DFT results

Zn2SnO4 (P4122) with 3.12% of the O sites occupied by F (1.5×10²¹ cm⁻³) (supercell with periodic neutral dopants, first shell 3 Zn and 1 Sn, lattice vectors of the undoped host (r2SCAN), local symmetry 1, scalar-relativistic (no SOC)) was studied in LAK on r²SCAN geometries (remark: not checked against measurements; another form is close in energy, and other methods may prefer it), where its number of free electrons per dopant equals 1.
Si replacing C near the SiO2/4H-SiC interfaces on both polar faces (model 3) (in 4H-SiC, 3.0 Å from interface 2 on the C face (000-1) facing SiO2, bonded to 4 Si) was studied in r2SCAN (remark: one site in one model; one charge is only metastable; the same calculation in HSE06 missed its lab check), where its transition level above valence band of 4H-SiC (0/-1) equals 2.68 eV.
Within harmonic transition-state theory on RPBE//rev-vdW-DF2, the SiH2I2* → SiHI2* + H* step on RhSi(011) with Si termination, MnP prototype, axes b < a < c, and 8.8 Cl per nm² preadsorbed (supercell area of 1.58 nm²) (remark: no saddle, and the path may rise further) is found to have a log10 of the backward rate constant in s⁻¹ (300 °C, per site at unit coverages) of 1.7.
The reaction O-H* + GeH4 → O-GeH3* + H2 (first ligand exchange) on (0001) surface of α-Al2O3, hydroxylated with 15.3 bridging OH per nm² (cell area 1.37 nm²) was studied in transition-state theory on RPBE//r²SCAN+rVV10 (remark: r2SCAN+rVV10 missed its lab check on barriers), where its log10 of the rate of crossing the barrier in s⁻¹ (from the gas at 1 Torr, per free site, 100 °C) equals -31.8, its log10 of the rate of crossing the barrier in s⁻¹ (from the gas at 1 Torr, per free site, 200 °C) equals -24.7, its log10 of the rate of crossing the barrier in s⁻¹ (from the gas at 1 Torr, per free site, 300 °C) equals -20.0 and its log10 of the rate of crossing the barrier in s⁻¹ (from the gas at 1 Torr, per free site, 400 °C) equals -16.7.
The Hf-Hf pair (Hf_Al–Hf_Al) in AlN (charge +1, spin 1/2, about Cs symmetry, nucleus: Al with 4 N at 1.87 to 1.91 Å, 3.08 Å from the atom with the most spin) was studied in HSE06, where its quadrupole coupling eQVzz/h of ²⁷Al equals -3.11 MHz, its field-gradient asymmetry η equals 0.46, its net spin on the atom (in its Voronoi cell) equals 0.077 electrons, its net s spin on the atom (in its PAW sphere) equals -0.001 electrons, its net p spin on the atom (in its PAW sphere) equals 0.006 electrons and its net d spin on the atom (in its PAW sphere) equals 0.009 electrons.
tetragonal (P4mm) PbTiO3(001) sandwiched between short-circuited Rh(001) electrodes (16 cation planes thick, ending in TiO2 below and PbO above, fcc Rh strained to fit the film, abrupt single-domain model, polarized away from the top interface, planes counted from the interface that the polarization points away from) was studied in r²SCAN+rVV10 (remark: not checked against measurements), where its density of states at the Fermi level in cation plane 7 equals 8.8e-05 per eV per cation, its density of states at the Fermi level in cation plane 8 equals 4.1e-05 per eV per cation, its density of states at the Fermi level in cation plane 9 equals 8.4e-05 per eV per cation, its density of states at the Fermi level in cation plane 10 equals 0.0014 per eV per cation, its density of states at the Fermi level in cation plane 11 equals 0.00079 per eV per cation and its density of states at the Fermi level in cation plane 12 equals 0.085 per eV per cation.
The band of the antisymmetric N-H stretch of hydrogen-bonded NH2 bonded to Hf and Si (one mode per cell) at the reacting site before the step N-H* + N-HfCl3* → (N)2HfCl2* + HCl (earlier: HfCl4 binds at N-H and loses Cl as HCl) on β-phase Si3N4 (0001) surface with areal densities of 6.0 NH2/nm² and 6.0 NH/nm² (1.5 nm² surface cell) was studied in r²SCAN+rVV10 (remark: such values missed their lab check in r2SCAN+rVV10), where its harmonic wavenumber equals 3467 cm-1 and its harmonic wavenumber with D in place of H equals 2549 cm-1.
atomic Cl adsorbed on Al/Co-terminated CoAl(110) precovered with 5.5 P per nm² (0.91 nm² cell) was studied in rev-vdW-DF2 (remark: this method missed its lab check on clean surfaces), where its adsorption energy (negative if bound) equals -2.86 eV and its change in adsorption energy from the clean surface (positive if weaker) equals 0.95 eV.